Calculated properties

We ran MACE-MPA-0 (machine-learned potential) on the AuIn4(001) surface [No. 68] (9.6 Å film) and found that its E_surf is 0.51 J/m2.